Computed values

According to r²SCAN+rVV10, Fm3̄m Cu (111) on a P2₁/m HfSe₃ (001) substrate (remark: this method failed a lab check: work of separation) has a work of separation of 1.15 J/m².
At the r²SCAN+rVV10 level, P4̄m2 Si₃Ge (110) [diamond structure (100)] on a P4/nmm TmOI (001) substrate shows a work of separation of 0.304 J/m², a shortest distance across of 3.98 Å and an interface dipole of 0.302 eV.
At the r²SCAN+rVV10 level, I4/mcm Cr₅B₃ (001) on an I4₁/amd YSi₂ (001) substrate shows a work of separation of 5.55 J/m², a shortest distance across of 2.42 Å and a contact potential of -0.233 eV.
According to r²SCAN+rVV10, Fm-3m Pt(100) on Fm-3m KCl(100) (remark: this method failed a lab check: work of separation) has a work of separation of 0.578 J/m².
According to r²SCAN+rVV10, Fm3̄m NaBr (100) on a Fm3̄m PbSe (100) substrate has a work of separation of 0.505 J/m², a shortest distance across of 3.03 Å and an interface dipole of -0.449 eV.
At the r²SCAN+rVV10 level, Fm3̄m Xe (100) on a Pm3̄m Ca₃PN (100) substrate shows a work of separation of 0.142 J/m², a shortest distance across of 3.46 Å and an interface dipole of -0.477 eV.
At the r²SCAN+rVV10 level, Fm3̄m Ac (111) on a Pnma NiGe (101) substrate shows a work of separation of 2.82 J/m², a shortest distance across of 2.99 Å and a contact potential of -1.89 eV.
According to r²SCAN+rVV10, Fdd2 Au2O3(110) on I41/a BaWO4(001) has a work of separation of 0.630 J/m², a shortest distance across of 1.98 Å and an interface dipole of 1.39 eV.
At the r²SCAN+rVV10 level, P2₁3 ZrOS (110) on a P6₃/mmc WSe₂ (0001) substrate shows a work of separation of 0.290 J/m², a shortest distance across of 3.17 Å and an interface dipole of 0.198 eV.
At the r²SCAN+rVV10 level, Pm3̄m TmMg (110) on a Fm3̄m TaN (100) substrate shows a work of separation of 2.79 J/m², a shortest distance across of 2.20 Å and a contact potential of 0.863 eV.
According to r²SCAN+rVV10, W (110) in contact with zircon-type ScPO₄ (100) (remark: this method failed a lab check: a work of adhesion's change between two substrates) has a work of separation of 1.07 J/m², a work of adhesion (at most twice the metal's surface energy) of 1.07 J/m² and a contact angle of 137 degrees.
According to r²SCAN+rVV10, P4/mmm MnPt (110) on a R3̄m RbLuSe₂ (0001) substrate (remark: this method failed a lab check: work of separation) has a work of separation of 0.422 J/m².
At the r²SCAN+rVV10 level, R3̄m BaSiF₆ (101̄0) on an I4/mmm Sr₄P₂O (001) substrate shows a work of separation of 0.464 J/m², a shortest distance across of 2.44 Å and an interface dipole of 0.569 eV.
According to r²SCAN+rVV10, Fm3̄m Cu (110) on a Fdd2 Ba₃P₄ (100) substrate (remark: this method failed a lab check: work of separation) has a work of separation of 1.70 J/m².
According to r²SCAN+rVV10, F4̄3m CdTe (110) on an I4̄2d CuGaSe₂ (110) substrate has a work of separation of 0.291 J/m², a shortest distance across of 2.69 Å and an interface dipole of -0.425 eV.
At the r²SCAN+rVV10 level, P6₃/mmc MoS₂ (0001) on a R3̄ MgPdF₆ (0001) substrate, lattice match 2 shows a work of separation of 0.413 J/m², a shortest distance across of 2.88 Å and an interface dipole of -2.72 eV.